We ran SOGGA11 on Ga2ScIn3N6 (P1) and found that its theoretical band gap Eg is 1.1 eV.

When a (100) slab of BaAu2AgGa (I-4m2) (8.9 Å thick) is calculated with DFT-HSE06, the theoretical band gap Eg is 0.0 eV.

When a (010) slab of ordered Hg0.4Zn0.6Te (Cm) (6.6 Å thick) is calculated with DFT-HSE06, the theoretical band gap Eg is 2.0 eV.

When the (11-20) surface of Ir3Pt (R-3m) (5.5 Å film) is calculated with DFT-HSE06, the theoretical band gap Eg is 0.0 eV.